First-principles data

- pristine Co(0001), surface Co atom (bonded to H and 9 Co; level with the adsorbate-free surface's top heavy atom; one of 2 alike) beside reacted trisilylamine (split into H8NSi3 (on Co) and H (on Co)), coverage 1.19 per nm²: r²SCAN on r²SCAN+rVV10 geometries (remark: other products may be lower) ground-state Bader charge of Co 0.08 e, Co Bader charge (core-hole state, incl. hole charge) -0.04 e, ground-state spin moment localized on Co 1.84 Bohr magnetons, local spin magnetic moment on Co in the core-hole state 0.48 Bohr magnetons
- bare CoSi2(111), ending in a Si-Co-Si trilayer, surface Co atom (bonded to 6 Si, and to Cl and Ta of the adsorbate; 0.5 Å below the adsorbate-free surface's top heavy atom) beside reacted TaCl5 (split into Cl3Ta (on Co and Si), Cl (on Si) and Cl (on Co and Si)), coverage 0.91 per nm²: r²SCAN on r²SCAN+rVV10 geometries (remark: other products may be lower) ground-state Bader charge of Co -0.64 e, Co Bader charge (core-hole state, incl. hole charge) -0.43 e